Simulation summary

Formula, System, Method, Remark, Result
reaction Hf(MeCp)(CH3)* → Hf(MeCp)* + CH3* on Hf/N-terminated HfN(100), -, r2SCAN+rVV10//rev-vdW-DF2, the same calculation in rev-vdW-DF2 missed its lab check, reaction barrier measured from the adsorbed reactant 1.18 eV
HCHO(a) → CH₂(a) + O(a) on the Ru(0001) surface with a preadsorbed chlorine density of 5.9 atoms/nm², periodic surface cell of 1.02 square nanometres, optB88-vdW//rev-vdW-DF2, the same calculation in rev-vdW-DF2 missed its lab check on clean surfaces' barriers, "reaction barrier measured from the adsorbed reactant 0.99 eV; reverse reaction barrier with respect to separately adsorbed products 1.80 eV; transition-state destabilization relative to the clean surface, both energies referenced to the gas (positive = less stable) 0.63 eV"
"elementary step CH₃I* → CH₃* + I* on the Si-terminated ZrSi₂(021) surface, axes c < a < b", -, r2SCAN+rVV10//rev-vdW-DF2, the same calculation in rev-vdW-DF2 missed its lab check, reaction barrier measured from the adsorbed reactant 0.78 eV; ETS − E(gas-phase reactant) 0.03 eV
surface reaction H₂O₂(ads) → 2 OH(ads) on Ir(111) with 1.9 preadsorbed Cp ligands per nm², periodic surface cell of 1.61 square nanometres, r2SCAN+rVV10//rev-vdW-DF2, the same calculation in rev-vdW-DF2 missed its lab check on clean surfaces' barriers; the layer has a lower arrangement that the search missed, reaction barrier measured from the adsorbed reactant 0.11 eV; reverse reaction barrier with respect to separately adsorbed products 2.85 eV
the reaction CH2CHCHC* → CHCHCHC* + H* on Co(0001), -, rev-vdW-DF2, this method missed its lab check, reaction barrier measured from the adsorbed reactant 0.42 eV
reaction Al(acac)Cl* → Al(acac)* + Cl* on Al-terminated NiAl(100), acac: acetylacetonate, optB88-vdW//rev-vdW-DF2, the same calculation in rev-vdW-DF2 missed its lab check; an earlier saddle may be higher, reaction barrier measured from the adsorbed reactant 0.67 eV
reaction Ti(CH3CH(CH3)O)4* → Ti(CH3CH(CH2)O)(CH3CH(CH3)O)3* + H* on Si/Ti-terminated C54-TiSi2(131) (axes a < b < c), -, r2SCAN+rVV10//rev-vdW-DF2, the same calculation in rev-vdW-DF2 missed its lab check, reaction barrier measured from the adsorbed reactant 1.42 eV; ETS − E(gas-phase reactant) -2.58 eV
N₂H₄(a) → NH₂NH(a) + H(a) on Rh(211) precovered with 1.7 hexafluoroacetylacetonato ligands/nm², "1.78 nm² cell, hfac: hexafluoroacetylacetonate", RPBE//rev-vdW-DF2, "the layer rearranges into a higher form than its reference, and a lower one may exist; the layer has a lower arrangement that the search missed; the barrier may be too high, as the path starts above the reactants' lowest state; the search may have missed a lower arrangement of the layer", reaction barrier measured from the adsorbed reactant 1.22 eV; reverse reaction barrier with respect to separately adsorbed products 1.06 eV
reaction Zr(CH3)2(Cp)* → Zr(CH3)2* + (Cp)* on Al-terminated D023-ZrAl3(110), -, optB88-vdW//rev-vdW-DF2, the same calculation in rev-vdW-DF2 missed its lab check; a much lower path may exist; DFT didn't follow the whole path, reaction barrier measured from the adsorbed reactant 1.95 eV
reaction Ti(CH3CH(CH3)O)* → TiO* + CH3CHCH3* on N/Ti-terminated TiN(100), -, r2SCAN+rVV10//rev-vdW-DF2, the same calculation in rev-vdW-DF2 missed its lab check, reaction barrier measured from the adsorbed reactant 0.98 eV
Mo((CH₃)₃CN)2(N(CH₃)₂)2* dissociating to Mo((CH₃)₃CN)2(CH₃NCH₂)(N(CH₃)₂)* + H* on Mo(321) with θ(O) = 7.8 nm⁻², periodic surface cell of 1.67 square nanometres, rev-vdW-DF2, "this method missed its lab check on clean surfaces' barriers; the layer rearranges into a higher form than its reference, and a lower one may exist; it may split as it lands", reaction barrier measured from the adsorbed reactant 0.82 eV
the reaction Co(EtCp)2* → Co(cyclo[C(CHCH3)CHCHCHCH])(EtCp)* + H* on Co/Si-terminated CoSi2(110), -, r2SCAN+rVV10//rev-vdW-DF2, the same calculation in rev-vdW-DF2 missed its lab check, reaction barrier measured from the adsorbed reactant 0.92 eV; ETS − E(gas-phase reactant) -0.82 eV
dissociation of adsorbed SiH₃N(CH₃)₂ into adsorbed N(CH₃)₂ and SiH₃ on Si-terminated TaSi₂(101̄2) with 7.9 preadsorbed Br atoms per nm², periodic surface cell of 1.53 square nanometres, rev-vdW-DF2, "this method missed its lab check on clean surfaces' barriers; the surface itself rearranges; an adsorbed state may be short-lived; it may split as it lands; the layer has a lower arrangement that the search missed; the saddle has no imaginary mode on a rigid slab; the layer rearranges into a higher form than its reference, and a lower one may exist; may include a further rebuilding of the surface; a lower path, on which other bonds change too, may exist", reaction barrier measured from the adsorbed reactant 3.47 eV
reaction Al(CH3CH(CH2)CH3)(iPr-amd)* → Al(iPr-amd)* + CH3CH(CH2)CH3* on Al-terminated Ni2Al3(10-11), "iPr-amd: N,N'-diisopropylacetamidinate", r2SCAN+rVV10//rev-vdW-DF2, the same calculation in rev-vdW-DF2 missed its lab check; a much lower path may exist, reaction barrier measured from the adsorbed reactant 1.31 eV
the reaction Mo(N(CH3)2)3(NH)* → Mo(N(CH3)2)2(NH)* + N(CH3)2* on Mo/N-terminated β-Mo2N(001), -, RPBE//rev-vdW-DF2, -, reaction barrier measured from the adsorbed reactant 0.71 eV
dissociation of adsorbed PtF₅ into adsorbed PtF₄ and F on Pt(111), -, rev-vdW-DF2, this method missed its lab check, reaction barrier measured from the adsorbed reactant 0.52 eV